DFT results

Calculations on a Cl atom (in Cl4Si2; bonded to Si; one of 4 alike) of the adsorbed product of the step O-H* + O-Si(SiCl3)Cl2* → (O)2Si(SiCl3)Cl* + HCl (earlier: Si2Cl6 binds at O-H and loses Cl as HCl; SiCl3 = trichlorosilyl) on Si(100)-(2×1) with every dimer capped by one OH and one H, the OH groups aligned on one side of the row (surface coverage 0.85 nm⁻²) with r²SCAN+rVV10 (remark: the surface is metastable, as it has a lower form; the product may have lower forms) yield a bond length Cl-Si of 2.04 Å and a height above the adsorbate-free surface's top heavy atom of 4.0 Å. Calculations on a Cl atom (in ClH2Si; bonded to Si; accepting an H bond from O) of reacted SiH2Cl2 (split into ClH3OSi (with OH from the slab, with no bond to the surface) and Cl (on Al)) on hydroxylated α-Al2O3(0001) surface with 5.1 terminal and 5.1 bridging OH groups per nm² (surface coverage 0.73 nm⁻²) with r²SCAN+rVV10 (remark: other products may be lower) yield a bond length Cl-Si of 2.08 Å, a hydrogen-bond length from H to its acceptor (accepted from O) of 2.39 Å and a height above the adsorbate-free surface's top heavy atom of 2.5 Å. Calculations on a Cl atom (in C2H6ClSi; bonded to Si; accepting an H bond from O) of reacted SiMe2Cl2 (split into C2H6ClSi (on O) and Cl (on Hf)) on amorphous HfO2 with 6.7 OH groups/nm² (surface coverage 0.84 nm⁻²) with r²SCAN+rVV10 (remark: one small patch, and a learned potential made the glass; other products may be lower) yield a bond length Cl-Si of 2.12 Å, a hydrogen-bond length from H to its acceptor (accepted from O) of 2.49 Å and a height above the adsorbate-free surface's top heavy atom of 1.8 Å. Calculations on a Cl atom (in Cl2HSi; bonded to Si, and to Al of the surface) of reacted SiHCl3 (split into Cl2HSi (on Al and N) and Cl (on Al)) on pristine AlN(10-10) (surface coverage 1.08 nm⁻²) with r²SCAN+rVV10 (remark: other products may be lower) yield a bond length Cl-Si of 2.24 Å, a bond length Cl-Al (to the surface) of 2.30 Å and a height above the adsorbate-free surface's top heavy atom of 2.1 Å. With r²SCAN+rVV10, we obtain for a Cl atom (in ClH2Si; bonded to Si) of reacted SiH2Cl2 (split into ClH2Si (on P) and Cl (on In)) on bare InP(110) (coverage 0.68 per nm²) (remark: other products may be lower) a bond length Cl-Si of 2.09 Å and a height above the adsorbate-free surface's top heavy atom of 1.5 Å. Calculations on a Cl atom (bonded to Si) of intact adsorbed Si(nPr)Cl3 on hydroxylated anatase TiO2(001), with 4.7 terminal OH per nm² (coverage 0.78 per nm²) with r²SCAN+rVV10 (remark: the real surface's full reconstruction is left out) yield a bond length Cl-Si of 2.05 Å and a height above the adsorbate-free surface's top heavy atom of 2.1 Å. Calculations on a Cl atom (in Cl3Si; bonded to Si) of the adsorbed product of the step SiCl4 → SiCl3* + Cl* on pristine rhodium (111) substrate (surface coverage 1.01 nm⁻²) with r²SCAN+rVV10 (remark: the product may have lower forms) yield a bond length Cl-Si of 2.05 Å and a height above the adsorbate-free surface's top heavy atom of 3.8 Å.